{"formula": "hydroxylated α-Al2O3(0001), with 15.3 bridging OH per nm²", "case": "reaction O-H* + Ti(OMe)4 → O-Ti(OMe)3* + MeOH (first ligand exchange), cell area 1.37 nm²", "xc": "RPBE//r2SCAN+rVV10", "remark": "not checked against measurements", "pre-reaction adsorption energy (negative = energetically favorable) [eV]": 0.39, "reaction energy from separated reactants to separated products [eV]": 0.69, "energy of reaction ΔE_r at the most favourable site studied (reactants and products both separated) [eV]": 0.27, "reaction energy ΔE_r before product desorption, referenced to the separated reactants [eV]": 0.48, "desorption energy of the gas-phase product [eV]": 0.20}
{"formula": "H-terminated Ge(001)-(2×1) except at the reaction site", "case": "reaction P(SiH3)3(g) → P(SiH3)2* + SiH3* (dissociative adsorption) at the two atoms of one dimer (bare Ge and bare Ge), 2.56 nm² supercell", "xc": "RPBE//r2SCAN+rVV10", "remark": "not checked against measurements", "ΔE_ads before reaction (negative if bound) [eV]": -0.11, "E_rxn (product vs. separated reactants) [eV]": -0.72}
{"formula": "α-cristobalite SiO2(101) surface with 4.9 single silanol groups/nm²", "case": "reaction O-AlH2(NMe3)* + H2O → O-AlH(OH)(NMe3)* + H2 (co-reactant's ligand exchange; following O-H* + AlH3(NMe3) → O-AlH2(NMe3)* + H2; the grafted Al is bonded to one O of the surface), cell area 1.63 nm²", "xc": "RPBE//r2SCAN+rVV10", "remark": "not checked against measurements", "pre-reaction adsorption energy (negative = energetically favorable) [eV]": -0.40, "reaction energy from separated reactants to separated products [eV]": -1.20, "reaction energy ΔE_r before product desorption, referenced to the separated reactants [eV]": -1.16, "desorption energy of the gas-phase product [eV]": -0.04}
{"formula": "H-Si(110) surface with each top Si atom singly terminated", "case": "etch step (*Si)(*SiH)2SiH + H2O2(g) → (*Si)(*SiH)2Si(OH) + H2O(g) (H2O2 replacing H), cell area 1.25 nm²", "xc": "RPBE//r2SCAN+rVV10", "remark": "not checked against measurements", "energy of adsorption before reaction (negative = favourable) [eV]": 0.08, "reaction energy from separated reactants to separated products [eV]": -3.86}